First-principles data

GGA-PBEsol predicts that a (100) slab of ordered Sc₀.₆In₀.₄N [C2/m] (14.0 Å slab) has an average distance from each atom to its closest neighbor of 2.136 Å, a geometric slab thickness excluding atomic radii of 12.82 Å and a min. internuclear distance of 2.011 Å.
PBE+D3(BJ) gives an isolated sheet of Sb₂Se₃ [Pnma] (1 monolayer) an average distance from each atom to its closest neighbor of 2.717 Å, a thickness excluding van der Waals radii of 6.280 Å, an a of 3.991 Å and a unit-cell edge length b of 9.681 Å.